DFT results

crystal & symmetry & functional & remark & E$_f$ [eV/atom] & experimental value \\
\hline
monoclinic Br$_6$Ge$_2$Sr & C2/m & rVV10 & - & -1.4 & - \\
HgZn7S7Se & P3m1 & rMS-RPBEl & doubtful: it includes the strain energy of another functional's geometry & -0.6 & - \\
trigonal CuSe$_2$Y & P3m1 & RPA@r²SCAN & - & -1.5 & - \\
rhombohedral Pt$_3$S$_5$Se & R3 & optB88-vdW & - & -0.5 & - \\
rhombohedral CoNbO$_3$ & R$\bar{3}$ & SCAN+rVV10 & not the ground state; doubtful: it includes the strain energy of another functional's geometry & -2.2 & - \\
CuCdHgAs2O8 & P1 & SevenNet-l3i5 (machine-learned potential) & - & -1.0 & - \\
orthorhombic CuMo & Pmma & RPA@r²SCAN & - & 0.3 & - \\
W6B3C & Amm2 & hybrid DFT (HSE06) & - & 0.0 & - \\
Sr2SnTe3Se & Ama2 & r²SCAN+rVV10 & - & -1.3 & - \\
cubic AsGeV$_6$ & Pm$\bar{3}$ & DFT (LDA) & doubtful: it includes the strain energy of another functional's geometry & -0.5 & - \\
trigonal As$_2$Ga$_3$InN$_2$ & P3m1 & DFT (PBEsol) & - & 0.0 & - \\
monoclinic Ba$_2$PbS$_3$SrTe & Pm & DFT (PBEsol) & - & -1.7 & - \\
hexagonal Al$_3$CoNiPtZr$_3$ & P$\bar{6}$ & DFT (PBEsol) & - & -0.8 & - \\
rhombohedral Ga$_{4}$AlP$_{2}$Bi$_{3}$ & R3m, no. 160 & DFT (r2SCAN) & - & -0.1 & - \\
tetragonal MoO$_6$W & P4/n & DFT (PBEsol) & - & -2.1 & - \\
rhombohedral Be$_2$Se$_3$Te$_2$Zn$_3$ & R3m & vdW-DF3-opt2 & doubtful: it includes the strain energy of another functional's geometry & -0.5 & - \\
K2Ca2I5Br & Amm2 & PET-OMat-S+D3(BJ) (machine-learned potential) & - & -1.9 & - \\
alpha-NiS & - & AM05 & - & -0.3 & formation enthalpy = -92.8 kJ/mol (NiAs type, 298 K) \\
orthorhombic CdPb$_2$SSe$_2$ & Imm2 & DFT (r2SCAN) & - & -0.7 & - \\
triclinic As$_4$Ca$_4$HgZn$_3$ & P1 & DFT (LDA) & doubtful: it includes the strain energy of another functional's geometry & -0.8 & - \\
orthorhombic SiTa & Cmcm & DFT (r2SCAN) & - & -0.4 & - \\
tetragonal LuMg$_2$Y$_3$ & P4/mmm & MACE-MPA-0 (machine-learned potential) & - & 0.0 & - \\
monoclinic S$_5$SeTi$_3$ & Cm & DFT (LDA) & doubtful: it includes the strain energy of another functional's geometry & -1.4 & - \\
cubic ReTa & Pm$\bar{3}$m & RPA@r²SCAN & - & -0.5 & - \\
tetragonal Cu$_2$GeMgTe$_4$ & I$\bar{4}$ & DFT (PBEsol) & - & -0.2 & - \\
Sn3Si4Ge7 & R3m & DFT (r2SCAN) & - & 0.1 & - \\
tetragonal InPt$_2$Ta$_2$ & I4/mmm & DFT (r2SCAN) & - & -0.5 & - \\
cubic Ba$_2$MgO$_6$Se & Fm$\bar{3}$m & DFT (PBEsol) & - & -2.1 & - \\
hexagonal AlC$_2$NbTi$_2$ & P6$_3$mc & hybrid DFT (HSE06) & - & -0.9 & - \\
orthorhombic AsBa$_4$Cl$_5$ & Immm & r²SCAN+D3(BJ)-ATM & - & -2.6 & - \\
AgCoIn2Bi2 & F222 & DFT (PBEsol) & - & 0.1 & - \\
cubic Cl$_6$Cs$_2$HgSr & Fm$\bar{3}$m & DFT (r2SCAN) & - & -2.0 & - \\